Calculated properties

Crystal, Symmetry, Case, Method, Remark, ΔE_sub [eV]
tetragonal Al4CuPt, "I422, tetragonal", "In_{Al} center, 1 in 16", PBEsol, doubtful: it includes the strain energy of another functional's geometry, 0.59
cubic OP4Y4Zn, "P-43m, cubic", "F_{O} center, 1 in 4", PBEsol, -, -0.40
monoclinic PtSSe, "C2/m, monoclinic", "Sb_{S} center, 1 in 12", PBE, doubtful: it includes the strain energy of another functional's geometry, 0.26
monoclinic Ge2Si3, "C2/m, monoclinic", "B_{Si} center (next to 4 Ge), 1 in 18", PBE, doubtful: it includes the strain energy of another functional's geometry, 0.81
trigonal PtS3SeTa, "P3m1, trigonal", "Cl_{S} center (site 2 of 3), 1 in 12", rev-vdW-DF2, doubtful: it includes the strain energy of another functional's geometry, 0.68
hexagonal As2In2Sr, "P6_3/mmc, hexagonal", "Si_{As} center, 1 in 12", r²SCAN, doubtful, 1.76
Hf2Ta2NbC5, Cm, "Pb substituting for Ta (site 2 of 2), 1 in 6", PET-OMAD-S (machine-learned potential), -, 7.55
orthorhombic GeO4Pb, "Cmmm, orthorhombic", "Sb_{Pb} center, 1 in 4", PET-MAD-S 1.6 (machine-learned potential), -, -2.16
ZnAlGaSe4, I-4, "In substituting for Ga, 1 in 5", PBE, doubtful: it includes the strain energy of another functional's geometry, 0.19
Mo2S3Se, P-1, "W substituting for Mo (next to 4 S and 2 Se), 1 in 8", PBE+D3(BJ), -, 0.22
monoclinic Cl2CoH4O2, "C2/m, monoclinic", "Ni_{Co} center, 1 in 4", PBEsol, -, -0.07
cubic KNaSe, "F-43m, cubic", "P_{Se} center, 1 in 8", PBE, doubtful: it includes the strain energy of another functional's geometry, 3.17
CuPt-ordered AlInP2, "R3m, rhombohedral", "Sn_{In} center, 1 in 7", LDA, doubtful: it includes the strain energy of another functional's geometry, 1.19
hexagonal MoS8W3, "P-6m2, hexagonal", "vanadium on the molybdenum site, 1 in 4", rev-vdW-DF2, doubtful: it includes the strain energy of another functional's geometry, -0.08
rhombohedral COY2, "R-3m, rhombohedral", "F_{O} center, 1 in 7", SevenNet-l3i5 (machine-learned potential), -, 0.03
Ca3GeO, Imma, "Bi substituting for Ge, 1 in 6", PET-OMat-S (machine-learned potential), -, -0.23
trigonal BGaP2, "P3m1, trigonal", "Mg_{Ga} center, 1 in 9", PBE, doubtful: it includes the strain energy of another functional's geometry, 0.74
SnSi3Ge4, Amm2, "C substituting for Ge (next to 2 Si and 2 Sn), 1 in 16", PET-OMat-S (machine-learned potential), -, 0.86
cubic Co3Fe8Ni, "Pm-3m, cubic", "In_{Fe} center, 1 in 16", PET-OMat-S (machine-learned potential), -, -0.29
WGeSi, I4mm, "Ga substituting for Ge, 1 in 9", PBEsol, -, -0.11
cubic Zn3P2 (zinc phosphide), "Ia-3, cubic", "S_{P} center (site 1 of 2), 1 in 16", r²SCAN, -, -0.19
4H-zinc sulphide, -, "Ga_{Zn} center (site 1 of 2), 1 in 16", PBEsol, -, 1.61
trigonal Ge3Si2Sn, "P3m1, trigonal", "Bi_{Ge} center (next to 4 Si), 1 in 12", r²SCAN+rVV10, doubtful: it includes the strain energy of another functional's geometry, 1.37
tetragonal C2HfZr, "P4/mmm, tetragonal", "Ti_{Zr} center, 1 in 8", PET-OMat-S (machine-learned potential), -, 0.45